Calculated properties

We ran vdW-DF-cx on AgTlSe2 (I-42d, No. 122) (remark: doubtful: it includes the strain energy of another functional's geometry) and found that its relative energy E_rel (reference: P3m1 structure) is -44.61 meV per atom.
We ran vdW-DF2 on ScF3 (Pm-3m, No. 221) and found that its lowest zone-centre optic mode frequency (negative when imaginary) is 143.3 cm-1.
When Ru5Ir3Ag2 (Cmmm, No. 65) is calculated with r²SCAN, the magnetization M is 0.49 μB/atom.
We ran EAM (force field) on FeCoPtNi (Pmmm) (+1.5% biaxial strain in the (001) plane) and found that its E_strained − E_unstrained is 1.676 meV per atom and its average in-plane stress (tensile positive) is 1.438 GPa.
When rhombohedral BiAlO3 (R3c, No. 161) ((0001) plane strained biaxially by -2%) is calculated with revPBE, the calculated min. direct gap is 3.022 eV.
We ran r²SCAN on Au2AgGe (P-6m2, No. 187) (remark: doubtful: it includes the strain energy of another functional's geometry) and found that its formation energy from the elements is 0.14 eV/atom.
When Sb3O7F (Cmmm) (+2% biaxial strain in the (010) plane) is calculated with GGA-PBE (remark: doubtful), the E_strained − E_unstrained is 12.28 meV per atom.
When Pb2SnTiO6 (Pmm2) is calculated with GGA-PBEsol, the electron band mass is 0.60 m₀.
We ran PET-MAD-S 1.6 (machine-learned potential) on AlRuN2 (R-3m, No. 166) and found that its volume is 9.0 Å³ per atom.
We ran PET-OMat-S (machine-learned potential) on HfZrN (Cmmm, No. 65) (under uniaxial strain of +2% in the [010] direction, other dimensions fixed) (remark: without LO-TO splitting) and found that its maximum zone-center phonon frequency (no LO-TO splitting) is 496 cm-1.
We ran HSE06@PBE on CaB2SnO6 (R-3, No. 148) (under an applied pressure of 16 GPa) and found that its calculated energy gap is 6.46 eV.
When a sheet of PbTe is calculated with HSE, the EA is 4.10 eV.